Within rSCAN, B2 OsTi is found to have a density of states within about 0.2 eV of the Fermi energy of 0.165 states/eV per atom and an average Fermi velocity of 7.690 10⁵ m/s.